Computed values

compound; space group; system; functional; remark; total density of states (TDOS) at E_F [states/eV per atom]
NbN; Fm-3m, #225; -; PW91; doubtful; 0.441
ordered NiP0.5As0.5; C2/m, #12; at 8 GPa; GGA-PBE; -; 0.416